We ran r²SCAN+U+rVV10 on Cs3Mn2F9 (cesium manganese fluoride) (space group C2) and found that its calculated band gap is 1.55 eV.

When NaCa3TiO5 (space group C2/m) is calculated with r²SCAN, the calculated band gap is 0.61 eV.

When LiHoO2 (lithium holmium oxide) (space group P21/c) is calculated with HSE (remark: 4f levels left out), the calculated band gap is 5.67 eV.

We ran r²SCAN+U on La2MnVO6 (lanthanum manganese vanadium oxide) (space group P21/c) and found that its calculated band gap is 0.71 eV.

We ran HSE on Li2MgTiO4 (lithium magnesium titanium oxide) (space group Pmn21) and found that its calculated band gap is 6.74 eV.

We ran HSE on SrLuMgInSe5 (space group Cmc21) and found that its calculated band gap is 1.96 eV.

When KLi3PbO4 (potassium lithium lead oxide) (space group P-1) is calculated with r²SCAN, the calculated band gap is 2.09 eV.

We ran r²SCAN on the Sc-Ta-Co-Sn compound ScTaCo4Sn2 (space group P4/mmm) and found that its calculated band gap is 0.00 eV.